BeZn8Te9 (Cm), close pair; HISS (remark: doubtful: it includes the strain energy of another functional's geometry); pair association energy (negative favors association) -0.005 eV
Hf4Zn5GaAl6 (Cm), close pair; HSE06 (remark: doubtful: it includes the strain energy of another functional's geometry); pair association energy (negative favors association) 0.048 eV
PdPt9Al6 (Cm), close pair; MACE-MPA-0 (machine-learned potential); pair association energy (negative favors association) 0.003 eV
HfNb5Mn4Ru2 (I4mm), close pair; LDA (remark: doubtful: it includes the strain energy of another functional's geometry); pair association energy (negative favors association) -0.266 eV
Rb9BaCu2Sb4 (Cm), close pair; HSE06 (remark: doubtful: it includes the strain energy of another functional's geometry); pair association energy (negative favors association) -0.470 eV
Au$_{19}$Cu$_{14}$Pt$_2$ (R$\bar{3}$, No. 148), far pair; SOGGA (remark: doubtful: it includes the strain energy of another functional's geometry); pair association energy (negative favors association) 0.062 eV
CdMg$_7$Rh$_4$ (Imma, No. 74), far pair; rMS-RPBEl (remark: doubtful: it includes the strain energy of another functional's geometry); pair association energy (negative favors association) 0.015 eV
Al$_8$Pd$_7$Si (I4/mmm, No. 139), close pair; PET-MAD-S 1.6 (machine-learned potential); pair association energy (negative favors association) 0.107 eV
Cl$_2$Nb$_3$S$_{16}$Te$_6$W$_9$ (P3, No. 143), close pair; SG4 (remark: doubtful: it includes the strain energy of another functional's geometry); pair association energy (negative favors association) 0.761 eV
BBa$_4$O$_7$ (P1, No. 1), far pair; MACE-MPA-0+D3(BJ) (machine-learned potential) (remark: doubtful: the cell, or its vacuum, may be too small for this result); pair association energy (negative favors association) 0.272 eV
As$_{13}$Br$_2$La$_{26}$Te$_{11}$ (P1, No. 1), close pair; HSE06 (remark: doubtful: it includes the strain energy of another functional's geometry); pair association energy (negative favors association) 0.052 eV
Bi$_6$IS$_{11}$ (C2/m, No. 12), close pair; r2SCAN+D4 (remark: doubtful: it includes the strain energy of another functional's geometry); pair association energy (negative favors association) -1.641 eV
Hf$_3$S$_5$Se$_6$TeTi$_3$ (P31m, No. 157), middle pair; HSEsol (remark: doubtful: it includes the strain energy of another functional's geometry); pair association energy (negative favors association) -0.484 eV
Al12GeP7As2Sb2 (P1), far pair; PBEsol (remark: doubtful: the reference from which the result counts may be unsound); pair association energy (negative favors association) -0.025 eV
Br$_3$F$_3$InO$_3$Sn$_5$ (P1, No. 1), far pair; r²SCAN (remark: doubtful: it includes the strain energy of another functional's geometry); pair association energy (negative favors association) -0.615 eV
Cd$_{25}$Fe$_2$S$_{27}$ (I4mm, No. 107), middle pair; PET-OMat-S (machine-learned potential); pair association energy (negative favors association) -0.130 eV
B$_7$PTa$_4$ (Pmm2, No. 25), middle pair; r²SCAN (remark: doubtful); pair association energy (negative favors association) -0.983 eV
Au$_4$In$_7$Mg (Immm, No. 71), close pair; HSE06 (remark: doubtful: it includes the strain energy of another functional's geometry); pair association energy (negative favors association) 0.093 eV
GaPb$_5$STe$_5$ (P1, No. 1), far pair; PET-MAD-S 1.6 (machine-learned potential) (remark: doubtful: the cell, or its vacuum, may be too small for this result); pair association energy (negative favors association) 0.063 eV
C$_{33}$O$_2$Si$_{35}$ (P1, No. 1), middle pair; r2SCAN+D4 (remark: doubtful: the cell isn't fully relaxed); pair association energy (negative favors association) 0.093 eV
Ag$_4$IrPt$_{11}$ (Ama2, No. 40), far pair; HSE06 (remark: doubtful: it includes the strain energy of another functional's geometry); pair association energy (negative favors association) 0.042 eV
NaAl11N12 (P1), close pair; PET-OMat-S (machine-learned potential) (remark: doubtful: the cell, or its vacuum, may be too small for this result); pair association energy (negative favors association) 0.038 eV
Cu$_7$GaPt$_8$ (C2/m, No. 12), close pair; HSE06 (remark: doubtful: it includes the strain energy of another functional's geometry); pair association energy (negative favors association) 0.006 eV
Ni$_4$ScTi$_7$ (Imma, No. 74), middle pair; HISS (remark: doubtful: it includes the strain energy of another functional's geometry); pair association energy (negative favors association) -0.093 eV